Calculated properties

compound; symmetry; theory; formation energy [eV/atom]
bismuth gallium telluride Bi2Ga2Te5; P-3m1; rev-vdW-DF2; -0.18
chromium iron boride CrFe2B4; Immm; DFT (r2SCAN); -0.29
Nd3MnBi5; P63/mcm; r2SCAN+rVV10; -0.74
Zr-Rh-Pd compound Zr2Rh3Pd3; Pmmm; DFT (r2SCAN); -0.76
CuCdGaS3; Cm; r2SCAN+rVV10; -0.71
mercury indium oxide HgIn2O4; Fd-3m; r2SCAN+rVV10; -1.47
Mg6Ni16Si7; Fm-3m; DFT (r2SCAN); -0.54
strontium zinc iridium oxide Sr24ZnIr7O48; P-1; DFT (r2SCAN); -2.26